We ran revPBE+D3(BJ) on a Cd-on-Au substitution (Cd_Au) (2-fold site) in Au2P3 (C2/m, #12) (sublattice concentration 1/12) and found that its computed energy gap between occupied and unoccupied states is 0.000 eV.
When WVS2Se2 (P3m1, #156) is calculated with r²SCAN+D3(BJ), the E_f is -0.88 eV per atom.
We ran DFT (PBEsol) on an ordered Hg0.5Zn0.5S(11-20) slab (P3m1, #156) (3.9-Å-thick slab) and found that its average distance from each atom to its closest neighbor is 2.297 Å, its z_max − z_min of the slab's atomic positions is 2.562 Å and its shortest interatomic distance is 2.244 Å.
When Ag substituting for Si in SiO2 (P6322) (1 in 12) is calculated with r2SCAN meta-GGA, the net spin magnetization integrated over the cell is 3 Bohr magnetons.
We ran MACE-MPA-0 (machine-learned potential) on a neutral Cs monovacancy (V_Cs) in Cs2PdCl4 (P4/mmm, #123) (28-atom supercell, elemental reference states) and found that its formation energy is 3.80 eV.
We ran revPBE on the (110) surface of rock-salt InP (Fm-3m) (5.8 Å film) and found that its D(E) averaged from about 0.2 eV below to about 0.2 eV above E_F is 0.767 states/eV per atom.
We ran r2SCAN meta-GGA on Te substituting for Sb (next to 1 Ga and 3 In) in Ga2InAsSb2 (P3m1) (1 in 8) (remark: doubtful: it includes the strain energy of another functional's geometry) and found that its ΔE_sub is -0.09 eV.
When a hexagonal close-packed Zn(10-10) slab (9.1-Å-thick slab) is calculated with DFT (PBE), the D(E) averaged from about 0.4 eV below to about 0.4 eV above E_F is 0.319 states/eV per atom.